DFT results

Task: estimate the r2SCAN meta-GGA result for a-InGaZnO (In:Ga:Zn = 1:3:2) with one O atom replaced by Cl (charge -1, as a chloride ion, with two electrons trapped near it, with Cl bonded to Ga at 2.36 Å, Zn at 2.79 Å) (remark: a learned potential made the glass; in a larger cell the conduction band may take its electrons; the ion has left its site, so it's more like an interstitial near a neutral vacancy).
Answer: highest harmonic wavenumber of the defect with the host atoms frozen 276 cm-1 and Bader effective charge of that Cl -0.69 e